First-principles data

Within HSE06-D3(BJ), the band of the antisymmetric Hf-Cl stretch of Cl bonded to Hf (mixed with the symmetric Hf-N stretch of NH2 bonded to Hf and Si; one mode per cell) at the reacting site after the step N-H* + HfCl4 → N-HfCl3* + HCl on α-cristobalite SiO2(101) with 4.9 NH2 per nm² (1.6 nm² cell) (remark: not checked against measurements; one of several forms of this termination; the product may have lower forms; less sure, as it couples to atoms that were held) is found to have an IR intensity per cell with the field normal to the surface of 10 km/mol.